Simulation summary

We ran LAK on r2SCAN geometries on 4H-SiC (P63mc) with In on 2.08% of the Si sites (1.0×10²¹ cm⁻³) (periodic array of neutral dopants, site beside 4 C (hexagonal), at the undoped r2SCAN lattice, site symmetry 3m, no spin-orbit coupling) (remark: the same calculation in HSE06 missed its lab check; another form is close in energy, and other methods may prefer it) and found that its calculated hole-induced band gap change in the pristine host (jellium model, equal carrier density) is 0.026 eV, its m*_opt (undoped host + jellium, same hole concentration) is 1.07 m_0 and its unscreened plasmon energy of the undoped host at matched hole density in a homogeneous neutralizing background is 1.14 eV.
When SiH4 adsorbed on bare rutile-phase TiO2(110) (molecular adsorption, coverage 0.87 nm⁻²) is calculated with ωB97M-V//r2SCAN+rVV10 (remark: not checked against measurements; depends on the slab's thickness; at best metastable, as a reacted form is lower in r2SCAN+rVV10), the adsorbate binding energy E_b (more negative = stronger binding) is -0.51 eV.
We ran DFT-PBEsol on antisite mixing between the sublattices of tetragonal titanium trialuminide (Al3Ti) in I4/mmm (D0₂₂-type, Bragg-Williams order parameter 0.00, ordered: 1, random: 0) (remark: a cell changed shape, which a film might not allow) and found that its typical nearest-neighbor distance d(Ti–Ti) is 2.80 Å, its typical distance d(Ti–Al) to the closest Al atom is 2.75 Å and its typical nearest-neighbor distance d(Al–Al) is 2.78 Å.
When iPrOH adsorbed on hydroxylated monoclinic ZrO2(-111), with 4.5 bridging OH per nm² (molecular adsorption, coverage 0.75 nm⁻²) is calculated with HSE06-D3//r2SCAN+rVV10 (remark: not checked against measurements; a bond of the surface opens), the adsorbate binding energy E_b (more negative = stronger binding) is -1.46 eV.
When a single Si adatom on the Ta(110) surface is calculated with r2SCAN+rVV10 (remark: this method missed its lab check on barriers), the activation energy for adatom hopping along the easiest direction is 0.797 eV.
We ran PBEsol (partly with r2SCAN force constants) + T-matrix and Boltzmann transport on Ge_{In} in zinc-blende indium(III) phosphide in F-43m (N_defect = 1e20 cm^-3, charge state +1, free-carrier scattering omitted) (remark: the same calculation in r2SCAN missed its lab check on dopants that give free carriers; the defect's scattering is probably a little low) and found that its LTC at room temperature with the defect modelled solely by changes in interatomic force constants is 35.2 W/m·K.
When a C atom (bonded to 3 H and C; one of 3 alike) of intact adsorbed tBuCOOH on bare Ru(0001) (coverage 0.99 per nm²) is calculated with PBEsol ΔSCF on r2SCAN+rVV10 geometries (remark: its lab check passed, but had no case like this; the hole is probably overscreened in this small cell; a charge-transfer final state, so the main line may lie higher), the carbon 1s electron binding energy below the Fermi level after calibration against a single experimental peak is 285.50 eV.
When the gas-phase reaction Ru(tmm)(CO)2 + Si(OOH)(OSiH3)3 → RuH(OOSi(OSiH3)3)(tmm)(CO)2 (second reactant: a molecular model of a hydroperoxide; surface modeled: silica; tmm: trimethylenemethane) is calculated with transition-state theory with Eckart tunneling on r2SCAN-D4//ωB97X-D3(BJ) (remark: not checked against measurements; the pair has a much lower bound form, so the molecule may stay on the site instead), the log10(k_∞/cm³ molecule⁻¹ s⁻¹) at 100 °C is -20.5, the log10(k_∞/cm³ molecule⁻¹ s⁻¹) at 200 °C is -19.8, the log10(k_∞/cm³ molecule⁻¹ s⁻¹) at 300 °C is -19.3 and the log10(k_∞/cm³ molecule⁻¹ s⁻¹) at 400 °C is -19.0.
We ran HSE06-D3(BJ)//r2SCAN+rVV10 with a ωB97M-V cluster correction on the etch step (*Si)(*SiH)SiCl2 + Cl2(g) → (*SiH)SiCl3 + *SiCl (Cl2 breaking the Si-Si back bond; once the site has reacted with 1 HCl) on slab of Si(110) whose top-layer atoms are each capped with one H (in-plane cell area of 1.25 nm²) (remark: r2SCAN+rVV10 missed its lab check on barriers; a lower path may exist) and found that its E_a (from the adsorbed state) is 1.37 eV, its energy of the transition state with respect to the infinitely separated reactants is 1.13 eV, its back-reaction barrier is 5.53 eV and its E_a,overall (largest value of later-state energy minus earlier-state energy) is 1.37 eV.
When CH2CHOH(ads) on W(110) is calculated with detailed balance with unit sticking on rev-vdW-DF2 (remark: this method missed its lab check on binding energies), the log10 k_des (s⁻¹) at 200 °C is -3.1, the log10 k_des (s⁻¹) at 300 °C is 0.6 and the log10 k_des (s⁻¹) at 400 °C is 3.2.
When an O atom (bonded to 1 Ga and 2 Zn; 3.85 Å from the defect) at an O vacancy (charge +2; the missing O was bonded to 2 In and 1 Ga; nearest metals Ga at 1.7 Å, In at 2.5 Å, In at 2.7 Å, Zn at 3.1 Å and In at 3.4 Å) in low-density amorphous InGaZnO4 (4.75 g/cm³) is calculated with DFT-r2SCAN (remark: not checked against measurements; a learned potential made the glass; without the cell's charged background, about 0.2 eV higher per unit of positive charge; with the core hole its sign may differ), the O 1s XPS binding energy shift (initial-state approximation) referenced to the mean of all O sites in the defect-free film is 0.50 eV and the initial-state ΔBE(O 1s) vs. the same atom without the defect is 0.15 eV.
We ran ωB97M-V/C-PCM//B3LYP-D4 on the aqueous oxidation of the Ge-H bond of Ge(OH)3-H by H2O2 (3 further explicit waters, etchant at 1 mol/L, multistep oxidation) (remark: this method missed its lab check; probably too high, as this functional overestimates saddles with a long O-O bond; ωB97M-V's barriers for Ge and SiGe are far above those from measured etch rates) and found that its Gibbs free energy barrier at 25 °C (largest rise from the reactants or any preceding minimum) is 134.7 kJ/mol and its decadic logarithm of the Eyring–Polanyi rate per bond in s⁻¹ at 25 °C with etchant at 1 mol dm⁻³ is -10.8.